DFT results

When AgCuB2Se4 [P-1] is calculated with HSE06 (remark: doubtful: the cell and its end members may not have kept one structure), the mixing energy relative to CuBSe2 and AgBSe2 in the C2/m structure is -14.77 meV atom⁻¹.